r2SCAN on HSE06 geometries run on alpha-Al2O3 (R-3c), Zr_Al, charge -1, spin 1, about C3 symmetry, nucleus: Al with 6 O at 1.82 to 2.01 Å, 3.45 Å from the atom with the most spin, mean of 3 alike (remark: the isotropic part lacks core polarization) finished: isotropic component of the aluminum-27 hyperfine interaction = 9.19 MHz, b(²⁷Al) = (A_∥ − A_iso)/2 = 0.64 MHz
DD-PBE0 on HSE06 geometries run on 2H-AlN, C_Al, charge -2, spin 1/2, about Cs symmetry, nucleus: Al with 4 N at 1.83 to 1.91 Å, 4.39 Å from the atom with the most spin (remark: this charge is never the stable one; the isotropic part lacks core polarization) finished: isotropic component of the aluminum-27 hyperfine interaction = 7.47 MHz, b(²⁷Al) = (A_∥ − A_iso)/2 = 0.71 MHz